- dimanganese boride (I4/mcm): PET-OMAD-S (machine-learned potential) shear modulus (Hill average) 167.8 GPa, Young's modulus (Hill average) 425.4 GPa, elastic constant C11 515.3 GPa, elastic constant C12 192.9 GPa, elastic constant C13 207.9 GPa, elastic constant C33 496.9 GPa
- W₂IrCu (Pmm2): PET-OMat-S (machine-learned potential) shear modulus (Hill average) 98.92 GPa, Young's modulus (Hill average) 264.3 GPa, Poisson's ratio (Hill average) 0.336, longitudinal speed of sound in a polycrystal 4.769 km/s, transverse speed of sound in a polycrystal 2.369 km/s, elastic Debye temperature 323.2 K
- Ta₃TiC₄ (Pm3̄m): PET-OMAD-S (machine-learned potential) shear modulus (Hill average) 165.3 GPa, Young's modulus (Hill average) 416.9 GPa, highest zone-centre vibration of the computed cell 652.7 cm⁻¹, energy of mixing from TaC and TiC in the Fm-3m structure -51.94 meV/atom, Poisson's ratio (Hill average) 0.261, longitudinal speed of sound in a polycrystal 6.420 km/s
- NiIr₃ (P4/mmm): PET-OMat-S (machine-learned potential) shear modulus (Hill average) 168.7 GPa, Young's modulus (Hill average) 424.7 GPa, elastic constant C11 547.4 GPa, elastic constant C12 155.1 GPa, elastic constant C13 212.0 GPa, elastic constant C33 403.0 GPa
- vacancy-ordered double perovskite cesium hexabromostannate: PBEsol shear modulus (Hill average) 6.16 GPa, Young's modulus (Hill average) 15.60 GPa, elastic constant C11 16.91 GPa, elastic constant C12 8.15 GPa, elastic constant C44 7.75 GPa, highest zone-centre vibration of the computed cell 205.9 cm⁻¹
- half-Heusler TiNiSi: PET-OMAD-S (machine-learned potential) shear modulus (Hill average) 96.23 GPa, Young's modulus (Hill average) 239.0 GPa, elastic constant C11 277.6 GPa, elastic constant C12 92.55 GPa, elastic constant C44 98.81 GPa, Poisson's ratio (Hill average) 0.242
- YCu (R-3m): PET-OMAD-S (machine-learned potential) shear modulus (Hill average) 33.72 GPa, Young's modulus (Hill average) 87.59 GPa, elastic constant C11 119.2 GPa, elastic constant C12 50.45 GPa, elastic constant C13 47.94 GPa, elastic constant C33 121.8 GPa
- SnSi₃ (P4̄m2), (001) plane strained biaxially by -0.75%: PBEsol shear modulus (Hill average) 45.59 GPa, Young's modulus (Hill average) 114.7 GPa, elastic constant C11 147.0 GPa, elastic constant C12 33.05 GPa, elastic constant C13 55.10 GPa, elastic constant C33 128.4 GPa